At the DFT (r2SCAN) level, Rh5NiY6 [No. 65] shows an Y 4d electron count per atom (filled states) of 2.0, a mean energy of the filled yttrium 4d states measured from the Fermi level of -2.49 eV, a Ni 3d electron count per atom (filled states) of 8.9, a mean energy of the filled nickel 3d states measured from the Fermi level of -1.71 eV, a Rh 4d electron count per atom (filled states) of 8.4 and a mean energy of the filled rhodium 4d states measured from the Fermi level of -2.49 eV. According to DFT (r2SCAN), GaPt2Ge [No. 11] has a Ge 4s electron count per atom (filled states) of 1.5, a mean energy of the filled germanium 4s states measured from the Fermi level of -9.22 eV, a Ge 4p electron count per atom (filled states) of 2.6 and a mean energy of the filled germanium 4p states measured from the Fermi level of -4.43 eV. According to r2SCAN+rVV10, TmSb (thulium antimonide) [No. 221] has a Tm 5d electron count per atom (filled states) of 2.0, a Sb 5s electron count per atom (filled states) of 1.6, a mean energy of the filled antimony 5s states measured from the Fermi level of -9.49 eV, a Sb 5p electron count per atom (filled states) of 3.7 and a mean energy of the filled antimony 5p states measured from the Fermi level of -2.78 eV. At the r2SCAN+rVV10 level, ZrCu2Se3 [No. 11] shows a Cu 3d electron count per atom (filled states) of 9.7, a mean energy of the filled copper 3d states measured from the valence band edge of -3.00 eV, a Zr 4d electron count per atom (filled states) of 2.9, a Se 4p electron count per atom (filled states) of 4.6 and a mean energy of the filled selenium 4p states measured from the valence band edge of -3.54 eV. At the DFT (r2SCAN) level, D022 Pd3V [No. 139] shows a V 3d electron count per atom (filled states) of 3.7, a mean energy of the filled vanadium 3d states measured from the Fermi level of -1.82 eV, a Pd 4d electron count per atom (filled states) of 9.3 and a mean energy of the filled palladium 4d states measured from the Fermi level of -3.08 eV. At the DFT (r2SCAN) level, Au3PtSr3 [No. 12] shows a Pt 5d electron count per atom (filled states) of 9.5, a mean energy of the filled platinum 5d states measured from the Fermi level of -2.54 eV, an Au 5d electron count per atom (filled states) of 9.8 and a mean energy of the filled gold 5d states measured from the Fermi level of -4.64 eV. According to DFT (r2SCAN), Ga2Pt8As [No. 123] has an As 4s electron count per atom (filled states) of 1.6, a mean energy of the filled arsenic 4s states measured from the Fermi level of -12.80 eV, an As 4p electron count per atom (filled states) of 3.5 and a mean energy of the filled arsenic 4p states measured from the Fermi level of -5.50 eV. At the r2SCAN+rVV10 level, C14H12MnNO3 [P-1] shows a C 2p electron count per atom (filled states) of 2.7, a mean energy of the filled carbon 2p states measured from the valence band edge of -5.13 eV, an O 2p electron count per atom (filled states) of 4.5 and a mean energy of the filled oxygen 2p states measured from the valence band edge of -6.12 eV. According to DFT (r2SCAN), BiLa2O2 [No. 139] has a La 5d electron count per atom (filled states) of 1.3, a mean energy of the filled lanthanum 5d states measured from the Fermi level of -3.93 eV, a La 4f electron count per atom (filled states) of 0.2, a mean energy of the filled lanthanum 4f states measured from the Fermi level of -3.35 eV, a Bi 6s electron count per atom (filled states) of 1.8 and a mean energy of the filled bismuth 6s states measured from the Fermi level of -10.26 eV. According to DFT (r2SCAN), NbBaO2N [No. 123] has a Ba 5p electron count per atom (filled states) of 5.9, a mean energy of the filled barium 5p states measured from the valence band edge of -11.73 eV, a Nb 4d electron count per atom (filled states) of 2.7, a mean energy of the filled niobium 4d states measured from the valence band edge of -4.30 eV, an O 2p electron count per atom (filled states) of 5.0 and a mean energy of the filled oxygen 2p states measured from the valence band edge of -4.05 eV. At the DFT (r2SCAN) level, Pt [I4/mmm] shows a Pt 5d electron count per atom (filled states) of 8.9 and a mean energy of the filled platinum 5d states measured from the Fermi level of -3.39 eV. According to DFT (r2SCAN), InIr2Sr8 [No. 12] has an Ir 5d electron count per atom (filled states) of 8.9, a mean energy of the filled iridium 5d states measured from the Fermi level of -1.76 eV, an In 5s electron count per atom (filled states) of 1.7, a mean energy of the filled indium 5s states measured from the Fermi level of -5.07 eV, an In 5p electron count per atom (filled states) of 3.4 and a mean energy of the filled indium 5p states measured from the Fermi level of -1.01 eV. According to DFT (r2SCAN), Ga2Au3Pd3 [No. 189] has a Pd 4d electron count per atom (filled states) of 9.3, a mean energy of the filled palladium 4d states measured from the Fermi level of -3.13 eV, an Au 5d electron count per atom (filled states) of 9.7, a mean energy of the filled gold 5d states measured from the Fermi level of -4.31 eV, a Ga 4s electron count per atom (filled states) of 1.2 and a mean energy of the filled gallium 4s states measured from the Fermi level of -7.29 eV. At the DFT (r2SCAN) level, Al3Au6Cu [No. 11] shows a Cu 3d electron count per atom (filled states) of 9.8, a mean energy of the filled copper 3d states measured from the Fermi level of -2.77 eV, an Au 5d electron count per atom (filled states) of 9.7, a mean energy of the filled gold 5d states measured from the Fermi level of -5.11 eV, an Al 3p electron count per atom (filled states) of 2.4 and a mean energy of the filled aluminum 3p states measured from the Fermi level of -4.14 eV. According to r2SCAN+rVV10, C22H10F8 [P21/c] has a C 2p electron count per atom (filled states) of 2.6, a mean energy of the filled carbon 2p states measured from the valence band edge of -5.07 eV, a H 1s electron count per atom (filled states) of 0.7, a mean energy of the filled hydrogen 1s states measured from the valence band edge of -5.70 eV, a F 2p electron count per atom (filled states) of 5.1 and a mean energy of the filled fluorine 2p states measured from the valence band edge of -6.61 eV. At the DFT (r2SCAN) level, LiGeBO4 [No. 82] shows a Ge 4s electron count per atom (filled states) of 0.6, a mean energy of the filled germanium 4s states measured from the valence band edge of -7.50 eV, a Ge 4p electron count per atom (filled states) of 1.0, a mean energy of the filled germanium 4p states measured from the valence band edge of -4.22 eV, a B 2p electron count per atom (filled states) of 1.0 and a mean energy of the filled boron 2p states measured from the valence band edge of -4.85 eV. According to DFT (r2SCAN), InPdTe [No. 216] has a Pd 4d electron count per atom (filled states) of 9.3, a mean energy of the filled palladium 4d states measured from the Fermi level of -3.20 eV, an In 5s electron count per atom (filled states) of 1.4, a mean energy of the filled indium 5s states measured from the Fermi level of -5.17 eV, an In 5p electron count per atom (filled states) of 1.6 and a Te 5s electron count per atom (filled states) of 1.7. According to r2SCAN+U, SrZnMnP2O8 [No. 2] has an O 2p electron count per atom (filled states) of 5.1 and a mean energy of the filled oxygen 2p states measured from the valence band edge of -3.74 eV. At the r2SCAN+rVV10 level, C6H15N3O7 [No. 15] shows a C 2p electron count per atom (filled states) of 2.6, a mean energy of the filled carbon 2p states measured from the valence band edge of -4.97 eV, a H 1s electron count per atom (filled states) of 0.6, a mean energy of the filled hydrogen 1s states measured from the valence band edge of -5.87 eV, an O 2p electron count per atom (filled states) of 4.6 and a mean energy of the filled oxygen 2p states measured from the valence band edge of -3.07 eV. At the DFT (r2SCAN) level, NbCr2Si6 [C222] shows a Nb 4d electron count per atom (filled states) of 4.9, a mean energy of the filled niobium 4d states measured from the Fermi level of -3.29 eV, a Cr 3d electron count per atom (filled states) of 5.5, a mean energy of the filled chromium 3d states measured from the Fermi level of -2.31 eV, a Si 3p electron count per atom (filled states) of 2.7 and a mean energy of the filled silicon 3p states measured from the Fermi level of -5.08 eV. At the DFT (r2SCAN) level, NbTiBaNaO6 [No. 216] shows a Ba 5p electron count per atom (filled states) of 5.9, a mean energy of the filled barium 5p states measured from the valence band edge of -10.06 eV, a Ti 3d electron count per atom (filled states) of 2.0, a mean energy of the filled titanium 3d states measured from the valence band edge of -3.21 eV, a Nb 4d electron count per atom (filled states) of 2.6 and a mean energy of the filled niobium 4d states measured from the valence band edge of -3.69 eV. At the DFT (r2SCAN) level, Pd2IrMg3La3 [No. 189] shows a Pd 4d electron count per atom (filled states) of 9.3 and a mean energy of the filled palladium 4d states measured from the Fermi level of -3.39 eV. According to DFT (r2SCAN), KMgCoH6 [P312] has a K 3p electron count per atom (filled states) of 6.0, a mean energy of the filled potassium 3p states measured from the valence band edge of -13.24 eV, a Co 3d electron count per atom (filled states) of 8.0, a mean energy of the filled cobalt 3d states measured from the valence band edge of -0.72 eV, a H 1s electron count per atom (filled states) of 1.4 and a mean energy of the filled hydrogen 1s states measured from the valence band edge of -2.78 eV. According to DFT (r2SCAN), ZnAgLaCa [No. 216] has a La 5d electron count per atom (filled states) of 3.0, a mean energy of the filled lanthanum 5d states measured from the Fermi level of -1.48 eV, a La 4f electron count per atom (filled states) of 0.1, a mean energy of the filled lanthanum 4f states measured from the Fermi level of -1.26 eV, an Ag 4d electron count per atom (filled states) of 9.8 and a mean energy of the filled silver 4d states measured from the Fermi level of -4.94 eV. According to r2SCAN+rVV10, Rb2AsCl3F2 [No. 2] has a Rb 4p electron count per atom (filled states) of 6.0, a mean energy of the filled rubidium 4p states measured from the valence band edge of -9.21 eV, an As 4s electron count per atom (filled states) of 1.7, a mean energy of the filled arsenic 4s states measured from the valence band edge of -8.19 eV, an As 4p electron count per atom (filled states) of 1.5 and a mean energy of the filled arsenic 4p states measured from the valence band edge of -4.77 eV. At the DFT (r2SCAN) level, LaNiRhSnSb [P4/nmm] shows a Rh 4d electron count per atom (filled states) of 8.4, a mean energy of the filled rhodium 4d states measured from the Fermi level of -2.46 eV, a Sn 5s electron count per atom (filled states) of 1.3, a mean energy of the filled tin 5s states measured from the Fermi level of -7.94 eV, a Sn 5p electron count per atom (filled states) of 2.7 and a mean energy of the filled tin 5p states measured from the Fermi level of -2.93 eV. At the DFT (r2SCAN) level, RuV7 [No. 229] shows a V 3d electron count per atom (filled states) of 4.0, a mean energy of the filled vanadium 3d states measured from the Fermi level of -1.44 eV, a Ru 4d electron count per atom (filled states) of 7.3 and a mean energy of the filled ruthenium 4d states measured from the Fermi level of -3.16 eV. At the DFT (r2SCAN) level, V2Nb2C3 [No. 12] shows a Nb 4d electron count per atom (filled states) of 4.0, a V 3d electron count per atom (filled states) of 3.8, a mean energy of the filled vanadium 3d states measured from the Fermi level of -2.81 eV, a C 2p electron count per atom (filled states) of 3.3 and a mean energy of the filled carbon 2p states measured from the Fermi level of -4.54 eV. According to r2SCAN+rVV10, Ca3SrBa2Te6 [No. 12] has a Ba 5p electron count per atom (filled states) of 6.0, a mean energy of the filled barium 5p states measured from the valence band edge of -12.72 eV, a Te 5s electron count per atom (filled states) of 1.8, a mean energy of the filled tellurium 5s states measured from the valence band edge of -9.76 eV, a Te 5p electron count per atom (filled states) of 5.4 and a mean energy of the filled tellurium 5p states measured from the valence band edge of -1.38 eV. At the DFT (r2SCAN) level, ZnGd3O [No. 221] shows a Gd 5d electron count per atom (filled states) of 2.2, a mean energy of the filled gadolinium 5d states measured from the Fermi level of -1.70 eV, a Gd 4f electron count per atom (filled states) of 7.0, a mean energy of the filled gadolinium 4f states measured from the Fermi level of -5.56 eV, a Zn 3d electron count per atom (filled states) of 9.9 and a mean energy of the filled zinc 3d states measured from the Fermi level of -6.63 eV. According to DFT (r2SCAN), Ga9Fe3Y2 [No. 63] has a Ga 4p electron count per atom (filled states) of 2.2 and a mean energy of the filled gallium 4p states measured from the Fermi level of -3.71 eV. According to DFT (r2SCAN), CsRbRuO4 [P21/m] has an O 2p electron count per atom (filled states) of 4.8 and a mean energy of the filled oxygen 2p states measured from the valence band edge of -3.66 eV.